Calculations on Na2ScCl5 (P4/mmm, #123) with DFT (r2SCAN) yield a mass per unit volume of 1.891 g/cm³, a mean nearest-neighbour (NN) spacing of 2.697 Å, a cell length a of 6.977 Å, a c-axis lattice parameter of 4.836 Å and a ⟨dNN⟩ (Na site, 10-fold coordination) of 3.461 Å.

With DFT (r2SCAN), we obtain for TiNb2CN2 (P3m1) a mass per unit volume of 7.031 g/cm³, a mean nearest-neighbour (NN) spacing of 2.201 Å, a cell length a of 2.975 Å, a c-axis lattice parameter of 8.433 Å and a ⟨dNN⟩ (Nb site, 6-fold coordination) of 2.225 Å.

Calculations on NiLi7 (Fm-3m, #225) with DFT (r2SCAN) yield a mass per unit volume of 1.367 g/cm³, a mean nearest-neighbour (NN) spacing of 2.845 Å, a cell length a of 8.047 Å and a ⟨dNN⟩ (Li site, 12-fold coordination) of 2.845 Å.

With DFT (r2SCAN), we obtain for RbAlBr3Cl3 (P1, #1) a mass per unit volume of 2.651 g/cm³, a mean nearest-neighbour (NN) spacing of 2.365 Å, a cell length a of 6.078 Å, a unit cell dimension b of 6.901 Å, a c-axis lattice parameter of 7.028 Å and an average Br nearest-neighbor distance of 2.284 Å.

Calculations on La2Zr2BiPb (Imma) with DFT (r2SCAN) yield a mass per unit volume of 8.137 g/cm³, a mean nearest-neighbour (NN) spacing of 3.199 Å, a cell length a of 6.396 Å, a unit cell dimension b of 6.399 Å, a c-axis lattice parameter of 17.48 Å and an average bond length from Bi to its 9 closest atoms of 3.264 Å.

With DFT (r2SCAN), we obtain for SrLaAu2P2 (P-3m1, #164) a mass per unit volume of 8.265 g/cm³, a mean nearest-neighbour (NN) spacing of 2.737 Å, a cell length a of 4.296 Å, a c-axis lattice parameter of 8.579 Å and a ⟨dNN⟩ (Au site, 3-fold coordination) of 2.482 Å.

Calculations on Sc2NbAlC (P4/mmm, #123) with DFT (r2SCAN) yield a mass per unit volume of 4.309 g/cm³, a mean nearest-neighbour (NN) spacing of 2.375 Å, a cell length a of 4.442 Å, a c-axis lattice parameter of 4.332 Å and a ⟨dNN⟩ (Nb site, 2-fold coordination) of 2.166 Å.

With DFT (r2SCAN), we obtain for B6NP5 (P3m1, #156) a mass per unit volume of 3.005 g/cm³, a mean nearest-neighbour (NN) spacing of 1.865 Å, a cell length a of 3.127 Å, a c-axis lattice parameter of 15.25 Å and an average first-shell bond length around the B site of 1.909 Å.

With DFT-PBEsol, we obtain for In3AlN2Sb2 (Cm) a mass per unit volume of 6.196 g/cm³, a mean nearest-neighbour (NN) spacing of 2.234 Å, a cell length a of 13.58 Å, a unit cell dimension b of 3.926 Å, a c-axis lattice parameter of 6.785 Å and a lattice parameter β (conventional cell) of 107.7 °.

Calculations on HfZrNiS4 (Cm) with hybrid DFT (HSE06) yield a mass per unit volume of 5.654 g/cm³, a mean nearest-neighbour (NN) spacing of 2.355 Å, a cell length a of 13.22 Å, a unit cell dimension b of 3.668 Å, a c-axis lattice parameter of 6.272 Å and a lattice parameter β (conventional cell) of 118.1 °.

Calculations on antimony(III) sulfide (P-3m1, #164) with HSE06+D3 yield a mass per unit volume of 4.551 g/cm³, a mean nearest-neighbour (NN) spacing of 2.688 Å, a cell length a of 3.869 Å, a c-axis lattice parameter of 9.564 Å and an average first-shell bond length around the S site of 2.755 Å. When Sb2S3 (orthorhombic, Pnma) is measured, the density is 4.64 g/cm³.

With DFT (r2SCAN), we obtain for HfNb3Ru2Zn2 (I4mm, #107) a mass per unit volume of 10.05 g/cm³, a mean nearest-neighbour (NN) spacing of 2.740 Å, a cell length a of 4.303 Å, a c-axis lattice parameter of 14.11 Å, an average bond length from Hf to its 8 closest atoms of 2.812 Å and an average bond length from Nb to its 8 closest atoms of 2.773 Å.

Calculations on TaNbCo6 (Fm-3m) (+1% biaxial strain in the (110) plane) with DFT (r2SCAN) yield a mass per unit volume of 11.00 g/cm³, a mean nearest-neighbour (NN) spacing of 2.531 Å, a shortest Nb–neighbor distance in the first coordination shell of 2.531 Å, a first-shell Nb bond distance (max.) of 2.572 Å and a strain component in the direction normal to (110) of -0.594 %.

Calculations on Cu2Ga2TeS3 (C2, #5) with hybrid DFT (HSE06) yield a mass per unit volume of 4.865 g/cm³, a mean nearest-neighbour (NN) spacing of 2.349 Å, a cell length a of 12.15 Å, a unit cell dimension b of 5.519 Å, a c-axis lattice parameter of 5.571 Å and a lattice parameter β (conventional cell) of 116.4 °.

With DFT (r2SCAN), we obtain for L12 MgAl3 a mass per unit volume of 2.536 g/cm³, a mean nearest-neighbour (NN) spacing of 2.899 Å, a cell length a of 4.100 Å and a ⟨dNN⟩ (Al site, 12-fold coordination) of 2.899 Å.

Calculations on Al2AsBi (C222, #21) with DFT (r2SCAN) yield a mass per unit volume of 5.175 g/cm³, a mean nearest-neighbour (NN) spacing of 2.545 Å, a cell length a of 6.029 Å, a unit cell dimension b of 17.94 Å, a c-axis lattice parameter of 6.015 Å and a ⟨dNN⟩ (Bi site, 4-fold coordination) of 2.721 Å.